First-principles data

1. CsTl3Cd2Ti2O8 (space group P-4): BEEF-vdW formation enthalpy -1.82 eV atom⁻¹